Computed values

β-Ga2O3 in C2/m, W on Ga's site, octahedral Ga site, charge +2, 1 unpaired electron by DFT-r2SCAN -> distance of the tungsten atom from its nominal lattice position 0.02 angstrom